First-principles data

[rev-vdW-DF2] CH3CH/Mo(111) adsorption system: minimum adsorbate–surface C–Mo distance = 2.14 Å, length of the longest C-H bond within the adsorbed species = 1.11 Å, C–C bond distance in the adsorbate = 1.53 Å